Calculated properties

Crystal; Symmetry; System; Method; Result
NaH2S2O4; C2; Br substituting for S (3-fold site), 1 in 8; LDA; "total magnetization of the cell 1 Bohr magnetons; largest local magnetic moment (spin contribution) 0.511 Bohr magnetons"
Mn3Co; No. 225; -; MEAM (force field); "speed of sound (longitudinal, polycrystalline) 5.103 km s⁻¹; aggregate shear-wave velocity VS 2.148 km s⁻¹; ΘD (elastic) 317.2 K"
Ba4Mo2S5O3; No. 12; -; PBEsol; volume 20.3 A^3/atom
La2ScIr4Ga3; No. 21; barium substituting for lanthanum (BaLa), substitution level 1/6; PBEsol; ΔE_sub 1.24 eV
AgCu2SnSe4; No. 121; -; optPBE-vdW; mean density of states in a window of roughly ±0.4 eV centred on EF 0.524 states/eV per atom
Sr2LaNbN4; No. 31; neutral missing nitrogen atom (VN) (site 2 of 3), 32-atom cell, chemical potentials of the pure elements; r2SCAN; formation enthalpy 3.49 eV
Ta3AlC2; P63/mmc; Mg substituting for Al, 25% Mg; r2SCAN; "a-axis lattice constant 3.099 Å; lattice constant c 19.37 Å; avg. dopant–NN distance (12 neighbors) 3.082 Å; volume change per atom 1.643 %"
Cu3Sn; -; slab cut parallel to the (0001) plane, ~8 Å thick, outermost Sn replaced by In; LDA; mean density of states in a window of roughly ±0.2 eV centred on EF 0.444 states/eV per atom